First-principles data

- AsLa2Te (space group No. 166), +1% biaxial strain in the (11-20) plane, other dimensions held: PBEsol calculated band gap 0.00 eV
- PbS8Sn3 (space group No. 89): HSE06 (remark: doubtful: it includes the strain energy of another functional's geometry) mixing enthalpy with respect to I4/mcm PbS2 and I4/mcm SnS2 1.030 meV per atom
- KFe2IO6 (space group R3): SevenNet-0 (machine-learned potential) (remark: doubtful: the cell is unstable against strain in DFT) shear modulus (VRH average) 19.62 GPa, E_Hill 52.71 GPa, elastic stiffness constant C11 146.2 GPa, elastic stiffness constant C12 63.91 GPa, elastic stiffness constant C13 13.90 GPa, elastic stiffness constant C33 76.41 GPa
- Ge2HfO8Zr (space group No. 119), +1.5% biaxial strain in the (100) plane: HSE06+BSE refractive index at λ = 589 nm from the Bethe–Salpeter equation 2.091
- Cd2MgSe4Zn (space group No. 160): MACE-MPA-0 (machine-learned potential) lowest optical phonon frequency at Γ (imaginary shown as negative) 28.03 1/cm
- HfN2Sn3Zr4 (space group No. 69), on the lattice of HfTi3Zr4N2: r2SCAN lowest optical phonon frequency at Γ (imaginary shown as negative) -49.13 1/cm
- BGe2P (space group No. 122): MACE-MPA-0 (machine-learned potential) Debye temperature derived from elastic moduli 406.5 K
- AgSi (space group No. 11): PBEsol cell volume per atom 16.7 A^3/atom
- Ag3Ti (space group No. 194), -2% biaxial strain in the (0001) plane: PBEsol lowest optical phonon frequency at Γ (imaginary shown as negative) 77.91 1/cm
- Au4Br3ClSe4 (space group No. 1): PBEsol (remark: without LO-TO splitting) highest phonon wavenumber at q = 0 (without LO–TO splitting) 321 1/cm
- GeSSc4Te6 (space group No. 164): r2SCAN+rVV10 cell volume per atom 27.8 A^3/atom
- BiH2Sr2 (space group No. 139): optB88-vdW average DOS within approximately ±0.4 eV of the Fermi level 0.166 states/eV per atom
- Nb3Co2Cu (space group P-3m1), -1% uniaxial strain along [11-20]: r2SCAN lowest optical phonon frequency at Γ (imaginary shown as negative) 112.7 1/cm
- CdHg2Se5Zn2 (space group No. 119), on the lattice of MgHg2Zn2Se5: GW (G0W0 from r2SCAN) calculated band gap 0.89 eV
- PdRb2Te2 (space group No. 71): HSE06 calculated direct gap E_g,dir 2.028 eV
- Au2BrCs6I3 (space group No. 5): r2SCAN CBM effective mass 0.69 mₑ
- AlCMo2 MAX phase: TM cell volume per atom 13.1 A^3/atom
- lanthanum diselenide (space group No. 71), +2.25% biaxial strain in the (010) plane: PBEsol (remark: doubtful) one-third of the trace of the high-frequency dielectric tensor 7.647, long-wavelength index of refraction (isotropic average) 2.765
- GeH2S (space group No. 8): rVV10 (remark: doubtful) c-axis length 7.393 Å
- B5N4P (space group No. 82): PET-MAD-S 1.6+D3(BJ) (machine-learned potential) elastic stiffness constant C44 348.3 GPa, Hill-averaged Poisson ratio 0.115, empirical-model Hv 45.65 GPa, v_L (polycrystal) 14.37 km/s, isotropic aggregate V_S 9.481 km/s, Debye temperature derived from elastic moduli 1618 K
- In5AsSb4 (space group I-4): PBEsol cell volume per atom 33.2 A^3/atom
- As2In3P (space group No. 156): rMS-RPBEl E_f -0.22 eV atom⁻¹
- CV6Zn2 (space group No. 139): vdW-DF3-opt1 average DOS within approximately ±0.2 eV of the Fermi level 0.715 states/eV per atom
- Ta5NbCN2 (space group P3m1): PBEsol (remark: doubtful) average DOS within approximately ±0.2 eV of the Fermi level 0.366 states/eV per atom